interstitial C at the Σ3 (111)[1-10] symmetric tilt grain boundary in bcc W, one C atom per 0.17 nm² of boundary, pulled along its normal at 0 K with the lateral lattice held, 30-site bicrystal 4.5 Å across at its narrowest with boundaries 14 Å apart; RPBE (remark: not checked against measurements); last normal stress before it first gives way 32.8 GPa